Calculated properties

RPBE//r2SCAN+rVV10 predicts that the reaction O-Co(iPr-amd)* + H2 → O-CoH* + HiPr-amd (co-reactant's ligand exchange; following O-H* + Co(iPr-amd)2 → O-Co(iPr-amd)* + HiPr-amd; the grafted Co is bonded to one O and one OH of the surface; iPr-amd = N,N'-diisopropylacetamidinato) on alpha-cristobalite SiO$_2$ (101) surface, single silanol coverage 4.9 /nm² (lateral cell area of 1.63 nm²) (remark: not checked against measurements; the reference surface isn't in its lowest form; the reference surface relaxed to a lower form) has an adsorption energy before reaction (negative if bound) of 0.06 eV, a reaction energy (from the separated reactants to the separated products) of 0.50 eV, a reaction energy (from the separated reactants to the separated products, at the best site found) of 0.43 eV, a reaction energy (from the separated reactants to the adsorbed products, before desorption) of 0.10 eV and a desorption energy of the gaseous product of 0.41 eV.
DD-PBE0 on HSE06 geometries gives the B$_{Si}$-Se$_{Si}$ complex in c-Si (charge 0, spin 1/2, about Cs symmetry, nucleus: Si with 4 Si at 2.36 to 2.37 Å, 5.87 Å from the atom with the most spin, mean of 2 alike) (remark: probably depends on the cell's size; the isotropic part lacks core polarization) an isotropic ²⁹Si hyperfine coupling a of -15.2 MHz and an axial ²⁹Si hyperfine coupling b (A∥ = a + 2b) of -0.40 MHz.
ωB97X-D3(BJ) gives gaseous SbH2(NEt2)⁺ (doublet, cation of: (diethylamido)dihydridoantimony) (remark: the ion is at best metastable) a Sb-H distance (center to ligand) of 1.697 Å, a Sb-N distance of 2.122 Å, a H-Sb-H angle of 93 degrees, a smallest H-Sb-N angle of 89 degrees and a largest H-Sb-N angle of 90 degrees.
rev-vdW-DF2 gives a single Co adatom on bare ZrN(100) (remark: the same calculation in r2SCAN+rVV10 missed its lab check on metal adatoms; the program warned about an electronic state) an adsorption energy from the free atom (negative if bound) of -3.252 eV.
r2SCAN+rVV10 gives the band of the antisymmetric C-H stretch of CH2 bonded to C and Si (mixed with the antisymmetric C-H stretch of CH3 bonded to C; one mode per cell) at the reacting site after the step O-H* + Si(nPr)Cl3 → O-Si(nPr)Cl2* + HCl on hydroxylated α-Al2O3(0001), with 15.3 bridging OH per nm² (1.4 nm² cell) (remark: such values missed their lab check in r2SCAN+rVV10; the product may have lower forms) a harmonic wavenumber of 3074 cm-1, an anharmonic wavenumber (Morse estimate) of 2945 cm-1 and a harmonic wavenumber with D in place of H of 2273 cm-1.
RPBE//rev-vdW-DF2 gives SiClF$_3$* → SiF$_3$* + Cl* on F-precovered, Si-terminated tetragonal WSi$_2$(112) (9.6 F/nm²) (lateral cell area: 1.24 nm²) (remark: not checked against measurements; the surface itself rearranges; the layer rearranges into a higher form than its reference, and a lower one may exist; an adsorbed state may be short-lived; may include a further rebuilding of the surface) a reaction energy (each species adsorbed separately) of 0.88 eV.
optB88-vdW on rev-vdW-DF2 geometries predicts that an ordered monolayer of the carboxylic acid C12H25NO2 (R-COOH → RCOO* + ½ H2, R = 11-aminoundecyl) on bare Pt(111) surface (Γ = 5 molecules nm⁻², 1/cell) (remark: this kind of calculation missed its lab check; such changes were mostly too negative; noisy by about 0.05 eV) has a change in work function on coating of -2.25 eV.
r2SCAN+rVV10//rev-vdW-DF2 predicts that the reaction Ni(acac)2* → Ni(CH3C(O)CHC(CH2)O)(acac)* + H* on Ni/Si-terminated NiSi(111) precovered with 3.9 CH3 per nm² (1.54 nm² cell, acac: acetylacetonate) (remark: the same calculation in rev-vdW-DF2 missed its lab check on clean surfaces' barriers; any barrier to entering the layer is left out) has an energy of the transition state relative to the gas-phase reactant of -0.48 eV.
HSE06-D3(BJ)//r2SCAN+rVV10 gives the ligand transfer O* + PF5 → O-PF4* + F*, which hands F to a top Sn atom (originally bonded to 5 O) on (110) face of rutile SnO$_2$ without adsorbates (A = 1.29 nm² per surface cell) (remark: not checked against measurements; sensitive to the slab's thickness; the saddle may be that of another motion) an activation barrier (from the adsorbed state) of 0.01 eV, a transition-state energy (relative to the separated reactants) of -1.69 eV, a reverse barrier of 0.08 eV and an overall barrier (largest rise from any state to a later one) of 0.01 eV.
HSE06 on r2SCAN+rVV10 geometries predicts that a vacancy of O at the head-to-tail 90° domain wall on (011) in polar orthorhombic (Pca21) Hf0.5Zr0.5O2 (a twin that exchanges b and c, by the operation (a,c,b), cations ordered in planes that alternate along a, charge 0, defect at (0.25, 0.75, 0.75) of the non-polar parent's cell, 3-fold O site, one defect per 75 Å² of wall) (remark: not checked against measurements; the wall slides freely from some places) has a binding energy to the wall (positive if they attract) of 0.251 eV.
PBEsol predicts that the band of the Si-N stretch of NH2 bonded to Hf and Si (4 modes per cell) at the reacting site before the step N-H* + N-HfCl3* → (N)2HfCl2* + HCl (earlier: HfCl4 binds at N-H and loses Cl as HCl) on β-Si$_3$N$_4$(0001) with surface densities of 6.0 nm⁻² for NH$_2$ and 6.0 nm⁻² for NH (A$_{cell}$ = 1.5 nm²) (remark: not checked against measurements; rough, from few k-points) has an infrared intensity (per cell, summed over both in-plane directions) of 850 km/mol.
r²SCAN gives a Zn atom (bonded to 4 O; to 5 O without the defect; 2.34 Å from the defect) at an O vacancy holding one H (charge +1; as H on metal; the missing O was bonded to 2 In, 1 Ga and 1 Zn; nearest metals Ga at 2.1 Å, In at 2.2 Å, Zn at 2.3 Å, In at 2.9 Å and Ga at 3.5 Å) in In-Ga-Zn oxide (amorphous, 2:3:1 metal atomic ratio) (remark: not checked against measurements; a learned potential made the glass; without the cell's charged background, about 0.2 eV higher per unit of positive charge; with the core hole its sign may differ) an initial-state Zn 1s binding-energy shift (relative to its element's mean in the defect-free film) of 0.01 eV and an initial-state Zn 1s binding-energy shift (relative to the same atom without the defect) of 0.46 eV.
r2SCAN+rVV10//rev-vdW-DF2 gives the reaction Ta(N(CH3)2)5(NH)* + H* → Ta(N(CH3)2)4(NH)* + HN(CH3)2* on N-terminated ε-TaN(10-11) (remark: this method puts whole depositions too far uphill) a reaction energy (each species adsorbed separately) of -1.87 eV.
r2SCAN-D4//ωB97X-D3(BJ) gives the gas-phase dissociative ionization e⁻ + SnCl3(hfac) → SnCl2(hfac)⁺ + Cl + 2 e⁻ (hfac: hexafluoroacetylacetonato) (remark: not checked against measurements) a thermochemical threshold energy at 0 K of 10.95 eV.
HSE06 ΔSCF predicts that a Hf atom (bonded to 7 O at 2.02 to 2.55 Å; 1.9 Å into the amorphous HfO2 from the SiO2/HfO2 interface nearest the channel's upper face) in a stack of HfO$_2$ on Si(001) with a nitrided SiO$_2$ interfacial layer (remark: atoms' shifts narrowly missed their lab check; one small model of the interface; a final state kept from drawing electrons into an empty level; the frozen core made Hf's shifts 21% too large in test molecules) has a core-level Hf 4f binding-energy shift (relative to the mean line inside the amorphous HfO2) of 0.38 eV.
HSE06 ΔSCF on r2SCAN geometries gives an O atom (neighbours Zn at 1.91 Å (which has 4 O), Zn at 1.95 Å (4 O), Zn at 1.99 Å (4 O), Zn at 2.05 Å (4 O)) in amorphous Ga-Zn-O with Ga:Zn = 1:5 (melt-quench model no. 7, without defects) (remark: not checked against measurements; a learned potential made the glass) a core-level O 1s binding-energy shift (relative to its element's mean in the defect-free film) of 0.02 eV.